Computed values

Ba2Ag2PBi (P-6m2) (-1.5% biaxial strain in the (11-20) plane) was studied in GGA-PBEsol (remark: doubtful), where its density of states within about 0.2 eV of the Fermi energy equals 0.075 states/eV per atom. Within r²SCAN, tetragonal Ta₂Si₃C₅ (I4̄m2) is found to have a density of states within about 0.2 eV of the Fermi energy of 0.409 states/eV per atom. Within GGA-PBEsol, a sheet of ScNbSe6 (remark: doubtful) is found to have a density of states within about 0.2 eV of the Fermi energy of 0.246 states/eV per atom. Within LDA, monoclinic LiAgCuS₂ (C2/m) (with the lattice vectors of LiAgCuSe₂) is found to have a density of states within about 0.2 eV of the Fermi energy of 0.337 states/eV per atom. Within GGA-PBE, marcasite-type cobalt diarsenide ([100] axis strained uniaxially by +2%) is found to have a density of states within about 0.2 eV of the Fermi energy of 0.352 states/eV per atom, a strain-induced change in total energy of 3.328 meV per atom and a uniaxial stress (tension positive) of 3.497 GPa. Within r²SCAN, CoNi2Si6 (Immm) (+2% uniaxial strain along [010]) is found to have a density of states within about 0.2 eV of the Fermi energy of 0.126 states/eV per atom, a strain-induced change in total energy of 1.853 meV per atom and a uniaxial stress (tension positive) of 2.598 GPa. Experimentally, Ti3Sn (P63/mmc) at ambient pressure has a melting point of 1663 °C. hexagonal Ti₃Sn (pressure: 9 GPa) was studied in GGA-PBEsol, where its density of states within about 0.2 eV of the Fermi energy equals 0.967 states/eV per atom and its melting temperature equals 2126 K. Within GGA-PBE, monoclinic HfTiSiGe (Pm) is found to have a density of states within about 0.2 eV of the Fermi energy of 0.333 states/eV per atom.